First-principles data

compound	space group	case	functional	surface energy [J m⁻²]
CoAg(11-20) surface	P-6m2	slab thickness = 8.1 Å	CHGNet 0.3.0 (machine-learned potential)	0.5